DFT results

DFT (r2SCAN) run on SiC (P63mc), P on Si's site at the Si core of the Frank partial of vacancy type, 4H polytype, Burgers vector 1/4[0001], line along ⟨11-20⟩, fault plane (0001), lowest core structure found, one defect per 12.3 Å of line (remark: this method missed its lab check in Si) finished: binding energy to the dislocation in charge state +1 (positive = attractive) = 0.77 eV